Relaxed structures from a DFT study of randomly placed Sn atoms on Rh sites in Rh (Fm-3m); 5.8 per 100 lattice sites

They can include metastable forms, forms that only their symmetry keeps from distorting, and reference structures, such as a clean host or a free molecule. Many lattices were held, and may come from another functional. Learned potentials proposed many of the starting structures, and made any amorphous part.

A periodic cell (196 Rh and 12 Sn atoms), relaxed in PBEsol with the lattice free:
208
Lattice="3.8107 -9.5087 9.5242 3.789 -7.6048 -11.4181 13.3204 5.7122 0.0139" pbc="T T T"
Rh 7.57 -5.744 -9.557
Rh 5.656 -7.616 -9.543
Rh 11.411 -5.692 -9.503
Rh 13.313 -3.84 -9.474
Rh 17.101 -3.802 -9.499
Rh 9.455 -3.749 -9.482
Rh 15.252 -1.907 -9.464
Rh 9.451 -9.492 -7.677
Rh 5.688 -9.501 -7.605
Rh 3.778 -7.636 -7.595
Rh 7.548 -7.581 -7.646
Rh 11.445 -7.627 -7.648
Rh 5.63 -5.76 -7.642
Rh 9.554 -5.713 -7.639
Rh 13.321 -5.729 -7.592
Rh 17.104 -5.713 -7.608
Rh 11.452 -3.846 -7.603
Rh 15.201 -3.823 -7.626
Rh 13.309 -1.897 -7.601
Rh 15.225 0.009 -7.579
Sn 7.519 -3.944 -7.527
Rh 5.686 -11.462 -5.755
Rh 9.469 -11.413 -5.673
Rh 7.589 -9.546 -5.745
Rh 11.426 -9.518 -5.697
Rh 5.684 -7.605 -5.738
Sn 9.501 -7.609 -5.709
Rh 13.309 -7.608 -5.71
Rh 17.132 -7.576 -5.717
Rh 3.817 -5.708 -5.728
Rh 11.45 -5.675 -5.693
Rh 15.212 -5.701 -5.69
Rh 9.534 -3.836 -5.654
Rh 13.338 -3.807 -5.7
Rh 17.086 -3.817 -5.738
Rh 7.602 -1.886 -5.664
Rh 15.205 -1.939 -5.727
Rh 13.311 0.023 -5.709
Rh 7.548 -5.754 -5.638
Rh 5.629 -3.792 -5.647
Rh 11.505 -1.91 -5.638
Rh 9.505 -13.339 -3.809
Rh 7.591 -11.442 -3.822
Rh 11.375 -11.413 -3.757
Rh 15.261 -11.417 -3.787
Sn 5.685 -9.523 -3.799
Rh 9.478 -9.526 -3.783
Rh 17.13 -9.454 -3.829
Rh 13.318 -9.447 -3.761
Rh 3.793 -7.609 -3.802
Rh 11.419 -7.565 -3.798
Rh 15.201 -7.604 -3.79
Rh 19.03 -7.602 -3.808
Rh 5.69 -5.712 -3.795
Rh 13.322 -5.698 -3.795
Rh 17.09 -5.733 -3.796
Rh 3.8 -3.764 -3.784
Rh 7.595 -3.823 -3.825
Rh 11.422 -3.817 -3.771
Rh 15.23 -3.805 -3.811
Rh 5.668 -1.867 -3.811
Rh 9.547 -1.897 -3.831
Rh 13.32 -1.936 -3.762
Rh 7.599 0.046 -3.815
Rh 11.421 0.016 -3.799
Sn 15.211 0.01 -3.775
Rh 13.289 1.953 -3.791
Rh 7.587 -7.591 -3.731
Rh 9.516 -5.665 -3.745
Rh 11.393 -9.432 -1.962
Rh 9.476 -15.22 -1.901
Rh 11.391 -13.369 -1.934
Rh 15.187 -13.352 -1.88
Rh 7.587 -13.316 -1.913
Rh 5.712 -11.446 -1.868
Rh 9.416 -11.426 -1.94
Rh 13.355 -11.406 -1.946
Sn 17.145 -11.402 -1.878
Rh 7.622 -9.499 -1.858
Rh 15.198 -9.48 -1.925
Rh 19.052 -9.468 -1.89
Rh 9.503 -7.584 -1.894
Rh 17.155 -7.605 -1.913
Rh 13.293 -7.55 -1.903
Rh 3.837 -5.711 -1.887
Rh 7.593 -5.685 -1.882
Rh 11.426 -5.717 -1.887
Rh 15.226 -5.66 -1.918
Rh 5.672 -3.824 -1.892
Rh 9.542 -3.818 -1.875
Rh 13.304 -3.811 -1.878
Rh 1.895 -3.714 -1.905
Rh 15.213 -1.98 -1.873
Rh 3.807 -1.882 -1.898
Sn 7.618 -1.892 -1.891
Rh 11.412 -1.895 -1.894
Rh 9.559 0.044 -1.893
Rh 13.246 0.006 -1.882
Rh 5.666 0.053 -1.897
Rh 11.439 1.933 -1.886
Rh 13.304 3.82 -1.897
Rh 5.686 -7.58 -1.842
Rh 17.1 -3.808 -1.843
Sn 11.329 -11.335 -0.145
Rh 7.577 -15.231 0.004
Rh 9.438 -13.336 -0.017
Rh 7.61 -11.404 0.013
Rh 15.235 -11.383 -0.004
Rh 5.73 -9.514 0.016
Rh 13.304 -9.475 -0.007
Rh 9.469 -9.44 0.018
Rh 3.832 -7.651 0.017
Rh 7.587 -7.596 -0.005
Rh 11.416 -7.6 0.022
Sn 15.235 -7.577 0.019
Rh 19.032 -7.605 0.042
Rh 5.702 -5.696 0.033
Rh 9.519 -5.701 0.012
Rh 13.284 -5.674 0.028
Rh 17.165 -5.667 0.03
Rh 3.793 -3.771 -0.016
Rh 11.407 -3.802 0.007
Rh 1.886 -1.891 0.007
Rh 5.679 -1.884 0.019
Rh 9.563 -1.899 0.035
Rh 13.282 -1.937 0.02
Rh 3.793 -0.006 -0.013
Rh 11.415 0.007 0.032
Sn 15.209 -0.004 0.016
Rh 7.612 0.052 0.018
Rh 5.69 1.888 0.03
Rh 9.524 1.917 0.007
Rh 13.306 1.926 0.018
Rh 11.438 3.796 0.01
Rh 17.177 -9.491 0.06
Rh 7.613 -3.824 0.051
Rh 15.204 -3.816 0.054
Rh 5.64 -3.818 1.84
Rh 7.614 -1.852 1.848
Rh 7.608 -13.312 1.915
Rh 5.725 -11.384 1.91
Rh 9.484 -11.406 1.925
Rh 7.606 -9.486 1.92
Rh 11.4 -9.477 1.931
Rh 5.707 -7.62 1.92
Rh 9.508 -7.597 1.912
Rh 7.602 -5.761 1.884
Rh 3.822 -5.721 1.929
Rh 11.412 -5.705 1.931
Rh 1.902 -3.771 1.938
Rh 9.551 -3.802 1.892
Rh 13.324 -3.807 1.919
Rh 17.132 -3.798 1.93
Rh 3.774 -1.89 1.909
Rh 11.432 -1.899 1.937
Rh 5.705 0.011 1.893
Rh 9.542 0.018 1.883
Rh 13.291 0 1.946
Rh 11.422 1.906 1.91
Sn 13.46 -11.326 2.012
Rh 15.29 -9.451 1.958
Rh 13.291 -7.596 1.956
Rh 17.189 -7.557 1.977
Rh 15.227 -5.664 1.965
Rh 15.217 -1.937 1.958
Sn 7.524 -3.797 3.719
Rh 5.732 -13.266 3.808
Rh 7.599 -11.385 3.813
Rh 5.704 -9.504 3.818
Rh 9.513 -9.5 3.815
Rh 3.792 -7.627 3.807
Rh 7.611 -7.598 3.817
Rh 11.412 -7.59 3.829
Rh 15.235 -7.579 3.828
Rh 5.67 -5.755 3.821
Rh 9.519 -5.727 3.81
Rh 13.326 -5.7 3.829
Rh 17.129 -5.685 3.832
Rh 3.812 -3.815 3.802
Rh 11.45 -3.799 3.791
Rh 9.539 -1.864 3.793
Rh 13.313 -1.894 3.821
Rh 11.416 0.019 3.828
Rh 15.227 -0.014 3.79
Rh 13.338 -9.432 3.888
Rh 15.225 -3.794 3.857
Rh 5.712 -11.386 5.702
Rh 7.606 -9.488 5.718
Rh 5.692 -7.624 5.712
Rh 9.514 -7.597 5.716
Rh 13.35 -7.606 5.736
Rh 11.467 -5.752 5.725
Rh 3.8 -5.723 5.703
Rh 7.591 -5.74 5.728
Rh 15.218 -5.672 5.728
Rh 13.319 -3.796 5.728
Rh 17.144 -3.791 5.72
Rh 15.223 -1.895 5.708
Rh 11.466 -1.849 5.722
Sn 9.596 -3.81 5.804
Rh 5.697 -9.516 7.615
Rh 3.811 -7.608 7.609
Rh 7.581 -7.619 7.613
Rh 11.429 -7.617 7.63
Rh 13.335 -5.742 7.601
Rh 15.255 -3.782 7.595
Rh 9.521 -5.77 7.662
Rh 17.125 -3.797 9.526

A periodic cell (196 Rh and 12 Sn atoms), relaxed in PBEsol with the lattice free:
208
Lattice="3.8046 -7.6048 -11.4162 -11.4322 3.7962 -7.6127 7.6256 11.4103 -3.8018" pbc="T T T"
Rh 0.001 7.569 -22.772
Rh -1.841 3.808 -20.955
Rh 0.011 5.679 -20.902
Sn -3.887 3.8 -19.107
Rh 0.023 7.586 -19.053
Rh -5.702 -1.903 -18.993
Rh -3.735 -0.002 -18.987
Rh -1.873 1.873 -19.032
Rh 0.048 3.807 -19.045
Rh -1.876 5.731 -19.022
Rh 1.917 5.713 -19.039
Rh 3.74 1.92 -17.163
Rh -5.702 -3.815 -17.118
Rh -7.611 -1.908 -17.113
Rh -3.783 -1.881 -17.117
Rh -5.729 -0.011 -17.114
Rh -1.875 0.011 -17.104
Rh -3.805 1.867 -17.099
Rh 0.052 1.855 -17.12
Rh 1.896 3.814 -17.121
Rh 5.682 3.83 -17.129
Rh -3.822 5.73 -17.103
Rh 3.807 5.692 -17.121
Rh 0.052 5.762 -17.113
Rh -1.928 7.571 -17.115
Rh 1.974 7.583 -17.115
Sn 0.01 9.495 -17.125
Sn -1.805 3.803 -17.029
Rh -5.673 -1.918 -15.255
Rh -3.799 -3.809 -15.225
Sn -0.027 -3.807 -15.219
Rh -1.943 -1.872 -15.218
Rh 1.888 -1.893 -15.228
Rh -7.619 0.007 -15.24
Rh -3.819 0.003 -15.215
Rh -0.019 -0.008 -15.227
Rh 3.734 -0.034 -15.234
Rh -5.7 1.889 -15.213
Rh -1.893 1.857 -15.159
Rh 1.892 1.903 -15.213
Rh -3.82 3.803 -15.173
Rh 0.062 3.81 -15.15
Rh 7.615 3.82 -15.209
Rh 3.75 3.862 -15.217
Rh -1.888 5.747 -15.162
Rh 1.892 5.726 -15.2
Rh 5.708 5.7 -15.206
Rh -3.8 7.601 -15.219
Rh 0.015 7.583 -15.173
Rh 3.802 7.598 -15.191
Rh -1.933 9.5 -15.193
Rh 1.951 9.501 -15.185
Sn 5.604 1.901 -15.129
Rh 5.666 -0.077 -13.356
Rh -0.019 -5.754 -13.288
Rh -1.957 -3.815 -13.282
Rh 1.874 -3.788 -13.28
Rh -3.822 -1.9 -13.315
Rh -0.033 -1.869 -13.274
Rh 3.735 -1.914 -13.337
Rh -5.66 0.013 -13.314
Rh -1.905 -0.021 -13.288
Rh 1.833 0.003 -13.342
Rh -7.589 1.852 -13.313
Rh -3.782 1.902 -13.319
Rh 0.004 1.901 -13.303
Rh 3.721 1.94 -13.275
Rh 7.66 1.972 -13.317
Rh -5.721 3.805 -13.312
Rh -1.91 3.804 -13.32
Rh 1.909 3.814 -13.284
Rh 9.536 3.819 -13.313
Rh 5.693 3.851 -13.268
Rh -3.789 5.696 -13.308
Rh 0.001 5.702 -13.288
Rh 3.799 5.711 -13.303
Rh 7.578 5.711 -13.304
Rh -5.638 7.584 -13.337
Rh -1.902 7.622 -13.297
Rh 1.91 7.609 -13.308
Rh 5.696 7.604 -13.311
Rh -3.807 9.469 -13.315
Rh 0.011 9.509 -13.32
Rh 3.832 9.491 -13.297
Rh -1.94 11.361 -13.306
Rh 1.86 -5.703 -11.35
Rh -0.036 -3.819 -11.413
Rh 3.778 -3.802 -11.358
Rh -1.919 -1.907 -11.41
Rh 1.85 -1.934 -11.401
Rh -7.612 -0.011 -11.418
Rh -3.797 -0.008 -11.409
Rh -0.016 0.013 -11.385
Sn 3.793 -0.003 -11.393
Rh -9.563 1.855 -11.427
Rh -5.664 1.894 -11.448
Rh -1.907 1.904 -11.414
Rh 1.837 1.94 -11.38
Rh 5.7 1.989 -11.425
Rh -7.564 3.834 -11.431
Rh -3.798 3.802 -11.422
Rh -0.026 3.819 -11.417
Rh 3.778 3.821 -11.398
Rh 7.636 3.81 -11.41
Rh -5.688 5.698 -11.419
Rh -1.895 5.703 -11.415
Rh 1.9 5.701 -11.405
Rh 5.714 5.711 -11.398
Rh 9.486 5.695 -11.443
Rh -3.794 7.599 -11.41
Rh 0.004 7.607 -11.42
Rh 3.799 7.602 -11.408
Rh 7.618 7.601 -11.432
Rh -5.638 9.498 -11.394
Rh -1.889 9.502 -11.418
Rh 1.901 9.5 -11.416
Rh -3.775 11.407 -11.413
Rh 0.004 11.379 -11.391
Rh -1.921 13.306 -11.381
Rh 5.705 -1.96 -11.342
Rh -7.539 9.503 -9.569
Rh 1.881 -3.817 -9.505
Rh -0.015 -1.915 -9.516
Rh 3.801 -1.91 -9.47
Rh -5.68 -0.035 -9.517
Rh -1.925 -0.003 -9.526
Rh 1.856 0 -9.465
Sn -7.616 1.897 -9.522
Rh -3.815 1.9 -9.518
Rh -0.019 1.902 -9.514
Rh 3.809 1.926 -9.49
Rh -9.525 3.799 -9.523
Rh -5.647 3.819 -9.505
Rh -1.913 3.801 -9.512
Rh 1.882 3.824 -9.51
Rh 5.711 3.814 -9.508
Rh -7.576 5.655 -9.506
Rh -3.787 5.71 -9.518
Rh -0.024 5.711 -9.535
Rh 3.811 5.689 -9.52
Rh 7.643 5.709 -9.52
Rh -5.69 7.582 -9.53
Rh -1.908 7.597 -9.525
Rh 1.892 7.598 -9.525
Rh 5.705 7.58 -9.533
Rh -3.779 9.499 -9.496
Rh -0.012 9.486 -9.519
Rh 3.802 9.521 -9.531
Rh -1.881 11.399 -9.527
Rh 1.89 11.404 -9.525
Rh 0.008 13.307 -9.527
Rh 5.747 0.019 -9.431
Rh 1.858 5.701 -7.658
Rh 3.805 7.589 -7.705
Rh 1.857 9.507 -7.654
Rh 5.761 9.488 -7.68
Rh 3.798 11.44 -7.666
Rh -1.924 -1.918 -7.625
Rh 1.888 -1.94 -7.637
Rh -3.817 -0.028 -7.629
Rh -0.057 -0.002 -7.638
Rh 3.83 -0.003 -7.634
Rh -5.686 1.894 -7.594
Rh -1.918 1.896 -7.634
Rh 1.89 1.937 -7.642
Rh 5.722 1.912 -7.612
Rh -7.624 3.831 -7.597
Rh -3.807 3.8 -7.615
Rh -0.004 3.8 -7.64
Rh 3.809 3.797 -7.629
Rh -5.708 5.708 -7.604
Rh -1.91 5.711 -7.63
Rh 5.756 5.71 -7.648
Rh -3.79 7.607 -7.63
Rh -0.014 7.603 -7.627
Rh 7.625 7.606 -7.62
Rh -1.91 9.507 -7.636
Rh -0.018 11.397 -7.618
Rh 1.872 13.279 -7.629
Rh -0.047 -1.949 -5.764
Rh -3.817 1.877 -5.769
Rh -1.901 3.816 -5.77
Rh -3.812 5.728 -5.754
Sn 3.876 9.479 -5.797
Rh 1.879 -3.777 -5.718
Rh -1.902 -0.012 -5.743
Sn 1.919 0.006 -5.717
Rh -0.054 1.914 -5.712
Rh 3.865 1.957 -5.731
Rh -5.744 3.803 -5.74
Rh 1.861 3.766 -5.714
Rh -0.027 5.703 -5.736
Sn 3.813 5.717 -5.716
Rh -1.897 7.586 -5.715
Rh 1.842 7.631 -5.742
Rh 5.819 7.599 -5.708
Rh 7.647 9.525 -5.714
Rh 5.697 11.388 -5.7
Rh -1.945 1.857 -3.875
Rh -0.032 -0.054 -3.842
Rh 1.914 1.939 -3.808
Rh -0.053 3.803 -3.848
Rh 3.889 3.771 -3.834
Rh 1.863 5.752 -3.842
Rh 3.848 7.618 -3.76
Rh 5.771 9.511 -3.761
Sn -0.086 1.831 -1.9
Sn 1.995 3.889 -1.91

A periodic cell (196 Rh and 12 Sn atoms), relaxed in PBEsol with the lattice free:
208
Lattice="0.0101 7.6051 11.4266 0.0065 -11.4135 7.6215 15.2215 0.0002 0.0134" pbc="T T T"
Rh 15.218 0.005 0.018
Rh 3.845 -1.898 1.902
Rh 7.618 -1.891 1.907
Sn 11.399 -1.903 1.906
Rh 15.22 -1.895 1.913
Rh 1.907 0.004 1.896
Rh 5.713 -0.004 1.899
Rh 9.483 0.038 1.911
Rh 13.36 0.019 1.91
Rh 9.514 -5.702 3.816
Rh 13.32 -5.705 3.829
Rh 3.82 -3.792 3.782
Rh 7.612 -3.79 3.782
Rh 15.219 -3.844 3.771
Rh 1.941 -1.894 3.754
Rh 5.715 -1.898 3.792
Rh 9.483 -1.9 3.849
Rh 13.322 -1.901 3.81
Rh 3.833 -0.013 3.813
Rh 7.604 -0.006 3.834
Rh 0.011 0.05 3.78
Rh 1.956 1.849 3.821
Rh 5.719 1.898 3.815
Rh 13.274 1.86 3.83
Rh 11.416 -3.826 3.856
Rh 11.4 0.012 3.859
Rh 9.516 1.855 3.872
Rh 5.687 -7.614 5.607
Rh 3.827 -5.72 5.608
Rh 1.913 -3.843 5.64
Rh 1.875 -7.618 5.668
Rh 9.548 -7.614 5.688
Rh 13.336 -7.615 5.704
Rh 7.609 -5.667 5.661
Rh 11.39 -5.728 5.717
Rh 15.225 -5.702 5.717
Rh 5.739 -3.794 5.671
Rh 9.505 -3.814 5.689
Rh 13.288 -3.834 5.715
Sn 0.008 -1.879 5.682
Rh 3.808 -1.875 5.673
Rh 7.596 -1.904 5.716
Rh 11.421 -1.915 5.717
Rh 1.948 0.025 5.733
Rh 5.707 0 5.686
Rh 9.517 -0.018 5.746
Rh 13.278 0.028 5.714
Rh 3.831 1.909 5.719
Rh 7.61 1.905 5.715
Rh 5.706 3.793 5.732
Rh 0.006 1.831 5.762
Rh 11.401 1.932 5.75
Rh 1.97 3.801 5.753
Rh 13.294 3.795 5.807
Sn 7.532 -7.612 7.537
Rh 5.699 -9.592 7.611
Rh 1.89 -9.539 7.612
Rh 9.521 -9.547 7.605
Rh 13.327 -9.512 7.621
Rh 15.218 -7.654 7.598
Sn 3.817 -7.609 7.631
Rh 11.439 -7.617 7.582
Rh 1.895 -5.709 7.552
Rh 5.727 -5.662 7.614
Rh 9.52 -5.678 7.62
Rh 13.28 -5.705 7.572
Rh 0.006 -3.759 7.571
Sn 3.808 -3.807 7.616
Rh 7.625 -3.806 7.621
Rh 11.419 -3.81 7.612
Rh 9.503 -1.956 7.575
Rh 1.932 -1.895 7.621
Rh 5.745 -1.885 7.615
Rh 3.861 -0.002 7.597
Rh 7.564 0.011 7.568
Rh 11.446 0.003 7.598
Rh 1.931 1.928 7.602
Rh 5.724 1.905 7.62
Rh 9.489 1.946 7.58
Rh 13.315 1.899 7.648
Rh 0.008 3.767 7.583
Rh 3.844 3.798 7.638
Rh 7.612 3.811 7.618
Rh 11.391 3.806 7.638
Rh 13.276 -1.906 7.652
Rh 15.189 0.023 7.652
Sn 0.008 -5.625 9.445
Sn 9.421 -0.006 9.449
Rh 11.456 -9.575 9.532
Rh 0.014 -9.507 9.498
Rh 7.603 -9.526 9.541
Rh 13.281 -7.617 9.519
Rh 11.481 -5.653 9.54
Rh 9.521 -3.807 9.537
Rh 13.3 -3.772 9.537
Rh 7.575 -1.951 9.533
Rh 11.398 -1.904 9.539
Rh 15.195 -1.941 9.534
Sn 1.917 0.003 9.546
Rh 5.727 0.005 9.54
Rh 13.345 0 9.508
Rh 3.872 1.915 9.534
Rh 11.403 1.896 9.519
Rh 7.568 1.955 9.53
Rh 1.958 3.762 9.525
Rh 5.71 3.834 9.523
Rh 9.516 3.799 9.527
Rh 13.289 3.793 9.536
Sn 0.021 5.688 9.512
Rh 3.814 5.7 9.527
Rh 7.598 5.7 9.506
Rh 11.426 5.693 9.537
Rh 3.823 -9.57 9.562
Rh 1.91 -7.618 9.56
Rh 5.719 -7.615 9.611
Sn 9.619 -7.611 9.622
Rh 3.808 -5.702 9.619
Rh 7.612 -5.672 9.561
Rh 5.733 -3.825 9.574
Rh 1.934 -3.745 9.576
Rh 3.892 -1.888 9.588
Rh 15.204 1.956 9.553
Rh 5.725 1.913 11.44
Rh 13.365 1.939 11.446
Rh 3.827 3.801 11.436
Rh 7.605 3.818 11.427
Rh 11.411 3.758 11.406
Rh 5.722 5.709 11.432
Rh 9.482 5.707 11.397
Rh 13.324 5.701 11.44
Rh 3.801 7.592 11.423
Rh 7.631 7.597 11.42
Sn 15.222 -7.693 11.545
Rh 3.805 -7.619 11.459
Rh 7.6 -7.604 11.479
Rh 11.492 -7.605 11.498
Rh 1.941 -5.694 11.476
Rh 5.725 -5.706 11.458
Rh 9.538 -5.658 11.498
Rh 13.304 -5.694 11.471
Rh 0.021 -3.792 11.492
Rh 3.83 -3.784 11.462
Rh 7.622 -3.81 11.47
Rh 11.414 -3.784 11.454
Rh 1.918 -1.926 11.478
Rh 5.731 -1.904 11.461
Rh 9.509 -1.945 11.464
Rh 13.364 -1.943 11.456
Rh 3.866 0.012 11.483
Rh 7.591 -0.008 11.472
Sn 11.502 0 11.537
Rh 15.193 -0.007 11.478
Rh 1.927 1.928 11.464
Rh 9.494 1.936 11.451
Rh 0.033 3.782 11.465
Rh 1.955 5.7 11.464
Rh 9.513 -7.59 13.322
Rh 3.852 -5.701 13.345
Rh 5.728 -3.804 13.344
Rh 0.015 -1.887 13.346
Rh 3.818 -1.911 13.341
Rh 7.623 -1.909 13.348
Rh 1.92 -0.003 13.335
Rh 0.026 1.861 13.334
Rh 3.822 1.905 13.33
Rh 7.609 1.892 13.334
Rh 1.924 3.816 13.34
Rh 5.729 3.8 13.325
Rh 9.484 3.781 13.346
Rh 13.363 3.765 13.347
Rh 0.013 -5.681 13.395
Rh 7.616 -5.705 13.357
Rh 11.411 -5.699 13.361
Rh 1.923 -3.822 13.358
Rh 9.519 -3.796 13.379
Rh 13.331 -3.809 13.352
Rh 11.432 -1.953 13.399
Rh 5.732 0.001 13.367
Rh 9.484 0 13.375
Rh 13.365 -0.004 13.43
Rh 11.429 1.952 13.383
Rh 1.964 -5.711 15.216
Rh 5.723 -5.705 15.24
Rh 9.524 -5.702 15.249
Rh 13.294 -5.698 15.237
Rh 0.013 -3.764 15.226
Rh 3.827 -3.82 15.231
Rh 7.616 -3.82 15.236
Rh 1.922 -1.916 15.233
Rh 5.72 -1.925 15.232
Rh 9.523 -1.917 15.247
Rh 0.024 -0.009 15.244
Rh 3.806 -0.025 15.188
Rh 7.624 -0.005 15.24
Rh 11.438 -0.003 15.231
Rh 1.917 1.896 15.219
Rh 5.725 1.911 15.22
Rh 11.428 -3.819 15.273
Rh 13.328 -1.917 15.255
Rh 1.955 -3.785 17.137
Rh 5.715 -3.815 17.139
Rh 9.523 -3.824 17.138
Rh 7.617 -1.953 17.095
Rh 0.015 -1.934 17.124
Rh 3.826 -1.924 17.104
Rh 11.418 -1.887 17.13
Rh 13.297 -3.777 17.155
Rh 11.435 -3.78 19.019
